Na2PuGeSe4 (P2/m) by r2SCAN+rVV10 => electron effective mass m* 17.00 m₀
Na$_3$Y(BO$_3$)$_2$ (P2$_1$/c) by DFT (r2SCAN) => electron effective mass m* 0.57 m₀
Na$_2$NiH$_6$ (Fm$\bar{3}$m) by DFT (r2SCAN) => electron effective mass m* 0.54 m₀
CaMgBiI (R$\bar{3}$m) by r2SCAN+rVV10 => electron effective mass m* 0.39 m₀
RbInBr6 (P1) by r2SCAN+rVV10 => electron effective mass m* 1.10 m₀
eveite (Mn$_2$(AsO$_4$)(OH)) by r2SCAN+U => electron effective mass m* 0.46 m₀
CdAlBO$_4$ (I$\bar{4}$) by DFT (r2SCAN) => electron effective mass m* 0.46 m₀
NaMnAsO$_4$ (Pnma) by r2SCAN+U => electron effective mass m* 0.44 m₀